Calculations on Pnma YAlO3(001) on F-43m ZnS(110) with r2SCAN+rVV10 yield an ideal work of separation (W_sep) of 1.44 J m⁻², a d_min (film–substrate) of 1.97 Å and an interfacial dipole of -1.28 eV.
Calculations on Hf3Si (space group P42/n) with DFT (r2SCAN) yield a formation energy per atom of -0.55 eV/atom.
With r2SCAN+rVV10, we obtain for P-3m1 SrMg2N2(0001) on F-43m ZnSe(110) an ideal work of separation (W_sep) of 0.654 J m⁻², a d_min (film–substrate) of 1.91 Å and an interfacial dipole of -1.25 eV.
With r2SCAN+rVV10 with HSE06 band edges, we obtain for a cubic BaF2(110)/cubic HfO2(110) heterostructure a valence band step from HfO2 to BaF2 of -3.84 eV and a conduction band step from HfO2 to BaF2 of -0.434 eV.
With r2SCAN+rVV10, we obtain for the rhombohedral Al2O3(0001)/cubic CdTe(111)B interface, coincidence cell 2 an ideal work of separation (W_sep) of 1.18 J m⁻², a d_min (film–substrate) of 2.24 Å and an interfacial dipole of 0.819 eV.
Calculations on Hf2NiRu (space group Fm-3m) with DFT (r2SCAN) yield a volume of 16.5 Å³ per atom.
With r2SCAN+rVV10 with HSE06 band edges, we obtain for a tetragonal Ba2ZnN2(001)/cubic Cu3NbSe4(100) heterostructure a valence band step from Cu3NbSe4 to Ba2ZnN2 of 1.38 eV and a conduction band step from Cu3NbSe4 to Ba2ZnN2 of 0.420 eV.
Calculations on the CuAl2-type FeSn2(100)/hexagonal ZnO(10-10) interface with r2SCAN+rVV10 yield a d_min (film–substrate) of 2.04 Å and an interfacial dipole of -0.544 eV.
Calculations on Fm-3m TiN(100) on P213 PdGa(100) with r2SCAN+rVV10 yield an ideal work of separation (W_sep) of 1.42 J m⁻², a d_min (film–substrate) of 2.13 Å and a Φ(TiN) − Φ(PdGa) of -1.63 eV.
With DFT (r2SCAN), we obtain for a TaC contact on BeTe(110) an interfacial energy γ of 1.50 J m⁻².
With r2SCAN+rVV10 with HSE06 band edges, we obtain for P-3m1 MgI2(0001) on P63/mmc InSe(0001) a valence band step from InSe to MgI2 of -1.03 eV and a conduction band step from InSe to MgI2 of 1.99 eV.
Calculations on an orthorhombic YAlO3(001)/perovskite GdGaO3(100) heterostructure with r2SCAN+rVV10 with HSE06 band edges (remark: 4f levels left out) yield a valence band step from GdGaO3 to YAlO3 of -0.00300 eV and a conduction band step from GdGaO3 to YAlO3 of 1.53 eV.
Calculations on Mo2Ni3P (space group P63/mmc) with DFT (r2SCAN) yield a volume of 11.8 Å³ per atom.
Calculations on the cubic AgCl(110)/tetragonal SrAu2O4(110) interface with r2SCAN+rVV10 yield an ideal work of separation (W_sep) of 1.48 J m⁻², a d_min (film–substrate) of 2.04 Å and an interfacial dipole of 0.0619 eV.
Calculations on the cubic ScPt(111)/L10 MnPt(110) interface with r2SCAN+rVV10 yield an ideal work of separation (W_sep) of 3.23 J m⁻², a d_min (film–substrate) of 2.56 Å and a Φ(ScPt) − Φ(MnPt) of -0.250 eV.
With r2SCAN+rVV10, we obtain for Fm-3m MgO(100) on P-3m1 CaMg2As2(10-11) an ideal work of separation (W_sep) of 0.534 J m⁻², a d_min (film–substrate) of 2.10 Å and an interfacial dipole of -0.902 eV.
Calculations on the cubic GaP(110)/cubic La2Hf2O7(110) interface with r2SCAN+rVV10 yield an ideal work of separation (W_sep) of 0.896 J m⁻², a d_min (film–substrate) of 1.91 Å and an interfacial dipole of 1.67 eV.
Calculations on antiperovskite Ca3OSn with DFT-PBEsol yield a formation energy per atom of -1.70 eV/atom.
Calculations on the trigonal Ti2O(01-11)/hexagonal AlN(11-20) interface, coincidence cell 2 with r2SCAN+rVV10 yield a d_min (film–substrate) of 1.83 Å and an interfacial dipole of 0.275 eV.
With r2SCAN+rVV10 with HSE06 band edges, we obtain for an orthorhombic MgSiN2(100)/cubic Ge(100) heterostructure a valence band step from Ge to MgSiN2 of -2.10 eV and a conduction band step from Ge to MgSiN2 of 2.82 eV.
With r2SCAN+rVV10, we obtain for I4/mcm Cr5B3(112) on P63/mmc Li3As(0001) (remark: this method failed a lab check: work of separation) an ideal work of separation (W_sep) of 1.95 J m⁻².
With r2SCAN+rVV10 with HSE06 band edges, we obtain for a tetragonal CdSiAs2(110)/double perovskite Ca3WO6(010) heterostructure a valence band step from Ca3WO6 to CdSiAs2 of 3.27 eV and a conduction band step from Ca3WO6 to CdSiAs2 of 0.107 eV.
Calculations on a TaSi2 contact on ZnS(110) with r2SCAN with HSE06 band edges (remark: this method failed a lab check: a barrier's change between two contacts on one III–V crystal; this method failed a lab check: a barrier's change between two nitrides or other such compounds on Si or Ge) yield a Schottky barrier to the conduction band of 1.36 eV and a Schottky barrier to the valence band of 2.00 eV.
With r2SCAN+rVV10 with HSE06 band edges, we obtain for ZrSe2 on ZrS2 a conduction band step from ZrS2 to ZrSe2 of 0.0824 eV.